Calculated properties

Sr2FeNbO6 (P2_1/c), neutral antisite niobium on the iron sublattice (Nb_Fe), supercell of 40 atoms by PBEsol (remark: not the ground state) => total spin magnetic moment of the cell 13 μB, largest local magnetic moment (spin contribution) 3.660 μB
BeH2 (I-42d), (110) face, film thickness 13.9 Å by LDA => VBM depth below vacuum 7.41 eV
Zr8Cu2GaPd (P422) by SevenNet-0 (machine-learned potential) => bulk elastic modulus 125 GPa
Rb2OsCl4Br2 (I4/mmm) by r2SCAN => mean atomic volume 29.1 A^3/atom
Pt4NiAg (P4/mmm), (110) face, film thickness 3.9 Å by LDA (remark: doubtful: it includes the strain energy of another functional's geometry) => surface energy σ 2.65 J m-2
Zn6S2Te3Se (P1) by PBEsol => mh* (harmonic average over directions) 0.257 m0, ΔH_mix relative to Zn3SSe2 (Cc) and Zn3STe2 (Cc) 6.759 meV atom⁻¹
YZnGa3 (I4mm), (100) face, film thickness 8.3 Å by PBEsol => density of states N(E) averaged over approximately EF ± 0.2 eV 0.320 states/eV per atom
KGdPdO3 (C2/m), (100) face, film thickness 18.8 Å by PBEsol => surface energy σ 0.69 J m-2
PbSn5Te6 (C2/m), (010) face, film thickness 20.1 Å by SCAN+rVV10 => VBM depth below vacuum 4.50 eV
GaAl4As5 (I-4m2), (100) surface, 4.0 Å film by PET-OMAD-S (machine-learned potential) => surface energy σ 0.65 J m-2
orthorhombic PdGe, (110) face, film thickness 7.6 Å by PBEsol (remark: doubtful) => density of states N(E) averaged over approximately EF ± 0.2 eV 0.439 states/eV per atom
MgAl2O4 (Cmcm), Na substituting for Al, 25% Na by PBEsol+SOC => total spin magnetic moment of the cell 1.999 μB, largest local magnetic moment (spin contribution) 0.544 μB, highest atom-resolved orbital moment mL in absolute value 0.004 μB
Ti3SiGe2 (P6_3/mmc), neutral vacancy on the titanium sublattice (V_Ti) (next to 6 Ge), 36-atom cell, chemical potentials of the pure elements by PET-OMAD-S (machine-learned potential) => E_f 2.79 eV
Sc2InN3 (Pmmm), aluminum-for-indium substitution (Al_In), 1-in-4 replacement by r2SCAN => calculated widest band gap in the vicinity of the Fermi level 1.161 eV, calculated E_LUMO − E_HOMO 1.161 eV
FePd5Cu6 (Immm) by GAM => density of states N(E) averaged over approximately EF ± 0.4 eV 0.620 states/eV per atom, spin polarisation of the electronic states near the Fermi level -44.26 %, largest local magnetic moment (spin contribution) 3.289 μB
TaSn3S8 (P-3m1), neutral vacancy on the tin sublattice (V_Sn) (site 2 of 2), supercell of 36 atoms by SG4 => density of states N(E) averaged over approximately EF ± 0.4 eV 0.507 states/eV per atom
Pt6Cu5Sb, (001) thin film, roughly 12 angstroms thick, using the ordered phase's crystallographic axes by SOGGA => workfunction 5.13 eV
IrSbP (P2_1/c), (010) face, film thickness 6.2 Å by PBEsol => VBM depth below vacuum 5.04 eV
Rb2Hg4ScAlTe8 (P222) by HSE06 => calculated energy gap 1.93 eV
Zr5NbCN5 (P4/mmm), Sb substituting for Nb, 1 in 4 by r2SCAN+SOC => density of states N(E) averaged over approximately EF ± 0.4 eV 0.278 states/eV per atom
D03 Fe3Ge, silver-for-iron substitution (Ag_Fe) (next to 8 Fe), 1-in-24 replacement by N12 => density of states N(E) averaged over approximately EF ± 0.4 eV 0.939 states/eV per atom, spin polarisation of the electronic states near the Fermi level -11.87 %, total spin magnetic moment of the cell 38.04 μB, largest local magnetic moment (spin contribution) 2.461 μB
HfIr2Zn (Fm-3m), (110) face, film thickness 4.4 Å by optB86b-vdW => workfunction 4.57 eV
CuO2Br, (11-20) thin film, roughly 9 angstroms thick, using the ordered phase's crystallographic axes, outermost copper atoms replaced by cobalt by HSE06 => density of states N(E) averaged over approximately EF ± 0.2 eV 0.200 states/eV per atom, spin polarisation of the electronic states near the Fermi level 50.71 %, largest local magnetic moment (spin contribution) 1.748 μB
ordered RbMg0.5Cd0.5F3 (Fm-3m), neutral vacancy on the rubidium sublattice (V_Rb), supercell of 30 atoms by r2SCAN => total spin magnetic moment of the cell 1 μB, largest local magnetic moment (spin contribution) 0.077 μB
Hf2Ti3C4 (C2/m), O substituting for C (next to 1 Hf and 5 Ti), 1 in 12 by PBEsol => substitution energy -3.96 eV
Ti2PSe2 (R-3m), isolated sheet, 1L nanosheet by LDA (remark: doubtful: it includes the strain energy of another functional's geometry) => E_form -1.20 eV per atom
Zr6BI12 (R-3), neutral Zr vacancy, 38-atom cell, from the pure elements by PBEsol => E_f 3.24 eV
Mg3Y3Rh2Zn (P-62m), (10-10) surface, 6.4 Å film by r2SCAN (remark: doubtful) => density of states N(E) averaged over approximately EF ± 0.2 eV 0.712 states/eV per atom
Ni3Si4 (R-3m) by r2SCAN+rVV10 (remark: doubtful: it includes the strain energy of another functional's geometry) => E_form -0.38 eV per atom
AuAlS2 (R-3m), neutral argon interstitial defect (Ar_i), 64-atom cell, chemical potentials of the pure elements by r2SCAN => E_f 2.70 eV
TiMnS4 (P2/m), isolated sheet, 1L nanosheet by r2SCAN (remark: doubtful: it includes the strain energy of another functional's geometry) => E_form -1.13 eV per atom
CaMg6Y2 (P-31m), neutral magnesium interstitial (Mg_i), 54-atom cell, chemical potentials of the pure elements by OFR2 (remark: doubtful: it includes the strain energy of another functional's geometry) => E_f 0.29 eV